Calculated properties

Task: estimate the r²SCAN result for RhRuCr₂ [Cm].
Answer: Curie transition temperature 791 K

Q: What does r²SCAN give for RhZnCuO₄ [Imma]?
A: The Curie transition temperature is 79 K.

Q: What does r²SCAN give for SrNi2Ir [R3m]?
A: The Curie transition temperature is 88 K.

Q: What does r²SCAN give for AlZnSc₃ [Cmcm]?
A: The Curie transition temperature is 271 K, the spin-wave stiffness coefficient is 528 meV Å² and the exchange stiffness coefficient is 2.7 pJ/m.

Task: estimate the r2SCAN+U result for Eu₂KI₅ [P2₁/c].
Answer: Curie transition temperature 1.5 K, magnetic transition temperature from mean-field theory (MFT) 2.9 K, Curie-Weiss temperature θ_CW 2.9 K, bandwidth of spin-wave excitations 0.38 meV, spin-wave stiffness coefficient 0.39 meV Å² and exchange stiffness coefficient 0.01 pJ/m

Task: estimate the r²SCAN result for Ga₅Ru₆Cr [Immm].
Answer: Curie transition temperature 90 K, magnetic transition temperature from mean-field theory (MFT) 112 K, Curie-Weiss temperature θ_CW 112 K and bandwidth of spin-wave excitations 39 meV

Q: What does r2SCAN+U give for Eu₃Si₂S₈ [R-3c]?
A: The Curie transition temperature is 19 K, the magnetic transition temperature from mean-field theory (MFT) is 24 K, the Curie-Weiss temperature θ_CW is 24 K, the bandwidth of spin-wave excitations is 2.7 meV, the spin-wave stiffness coefficient is 9.6 meV Å² and the exchange stiffness coefficient is 0.24 pJ/m.

Q: What does r2SCAN+U give for Ta₂EuRa₃O₉ [P-3m1]?
A: The Curie transition temperature is 0.29 K, the magnetic transition temperature from mean-field theory (MFT) is 0.36 K, the Curie-Weiss temperature θ_CW is 0.36 K and the bandwidth of spin-wave excitations is 0.044 meV.